Calculated properties

* O vacancy near the interface of SiO₂ on polar 4H-SiC surfaces, 0.4 Å into the amorphous SiO2 from interface 2, the C face, (000-1), of 4H-SiC against SiO2, total charge 0, reaction: Si-C + H2 → Si-H + H-C: HISS (remark: one path at one site in one model; not checked against measurements) IS energy referenced to the separated reactants, neutral site and gas-phase H₂ 0.65 eV, apparent reaction barrier measured from the isolated neutral site and gaseous H₂ 1.61 eV, final-state energy, EFS, with the bare neutral site and H₂ in the gas phase as the energy zero -1.35 eV
* amorphous In-Zn-O with In:Zn = 1:3, O atom (bonded to 2 In and 2 Zn; 2.63 Å from the defect) at an O vacancy holding one H (charge +1; as H on metal; the missing O was bonded to 1 In and 3 Zn; nearest metals Zn at 1.9 Å, In at 2.1 Å, Zn at 2.3 Å, Zn at 2.8 Å and Zn at 3.2 Å): HSE06 on r2SCAN geometries (remark: such values missed their lab check; a learned potential made the glass) ¹⁷O C_Q -2.09 MHz
* CH₃CH(CH₃)NCHCHNC(CH₃)CH₃ adsorbed on NiSi(111) exposing both Ni and Si atoms: rev-vdW-DF2 (remark: the surface itself rearranges) adsorbate net charge from Bader charge analysis -2.04 e, work function change upon adsorption at one adsorbate per 1.54 nm² -1.36 eV, highest harmonic vibrational frequency of the adsorbate 3046 1/cm
* OH-terminated α-Al₂O₃(0001) with a bridging-OH coverage of 15.3 per nm², reaction O-MoF5* + H2O → O-MoF4(OH)* + HF (co-reactant's ligand exchange; following O-H* + MoF6 → O-MoF5* + HF; the grafted Mo is bonded to one O of the surface), in-plane supercell area 1.37 nm²: transition-state theory on HSE06-D3(BJ)//r2SCAN+rVV10 (remark: r2SCAN+rVV10 missed its lab check on barriers; the saddle may be that of another motion) log10 of the gas-surface reaction rate in s⁻¹ per free site at a reactant gas pressure of 1 Torr and 100 °C -3.4, log10 of the gas-surface reaction rate in s⁻¹ per free site at a reactant gas pressure of 1 Torr and 200 °C -2.8, log10 of the gas-surface reaction rate in s⁻¹ per free site at a reactant gas pressure of 1 Torr and 300 °C -2.4, log10 of the gas-surface reaction rate in s⁻¹ per free site at a reactant gas pressure of 1 Torr and 400 °C -2.1, log10 k (s⁻¹) for barrier crossing from the adsorbed state, 100 °C -1.3, log10 k (s⁻¹) for barrier crossing from the adsorbed state, 200 °C 1.1